Compound	Symmetry	Case	Method	Result
CsRbNiI5	Imm2	-	WC	largest spin moment on one atom 0.680 μB
BiOsCa2O6	R-3	-	r2SCAN	largest spin moment on one atom 2.134 μB; median energy of the optical transitions 5.187 eV
UCu2P2O10	C2/m	+1% biaxial strain in the (010) plane	r2SCAN	largest spin moment on one atom 0.715 μB; energy relative to the unstrained cell 1.208 meV/atom; mean in-plane stress, positive in tension 1.457 GPa
ZnCr	P4/nmm	90° spiral magnetic order	r2SCAN	largest spin moment on one atom 0.124 μB; energy relative to the parallel start -0.231 meV per Cr atom
OsPbF6	R-3	-	HSE06	largest spin moment on one atom 1.241 μB
MnPbBaO4	Fmm2	lattice fixed to that of BaCaMnO4	HSE06	largest spin moment on one atom 2.848 μB
ReSnF6	R-3	lattice fixed to that of PbReF6	LDA	largest spin moment on one atom 2.427 μB
PbFCl-type NdSF	-	-	r2SCAN	largest spin moment on one atom 2.711 μB
O	P4_2/mnm	external pressure of 1.5 GPa	r²SCAN+D3(BJ)	largest spin moment on one atom 0.658 μB
FeNaO6I	P312	external pressure of 5 GPa	PBEsol	largest spin moment on one atom 1.673 μB
MoV2Se2Te4	P3m1	-	HSE06	largest spin moment on one atom 1.388 μB
GaCoNi2O6	R3	ε_biax = +2% in the (0001) plane	HSE06	largest spin moment on one atom 1.635 μB